First-principles data

Task: estimate the HSE result for a neutral titanium-site vacancy in TiSi₃TaC₅ (space group P3m1, #156) (40-atom cell, from the pure elements) (remark: doubtful: it includes the strain energy of another functional's geometry).
Answer: energy of formation 6.51 eV

Q: What does r²SCAN give for a neutral arsenic-site vacancy in MgBaAsH (space group P4/nmm, #129) (32-atom cell, from the pure elements)?
A: The energy of formation is 4.09 eV.

Q: What does optB88-vdW give for a neutral titanium-site vacancy (site 2 of 2) in MoTiSeTe₃ (space group P3m1, #156) (36-atom cell, from the pure elements) (remark: doubtful: it includes the strain energy of another functional's geometry)?
A: The energy of formation is 2.84 eV.

Q: What does LDA give for a neutral tin-site vacancy in SnPd₂SrAs (space group P4/nmm, #129) (30-atom cell, from the pure elements) (remark: doubtful: it includes the strain energy of another functional's geometry)?
A: The energy of formation is 2.71 eV.